First-principles data

At the MS0 level, the (11-20) face of trigonal SrAg2SeTe (P3m1, #156) (film thickness 6.8 Å) shows an electron affinity χ of 3.02 eV.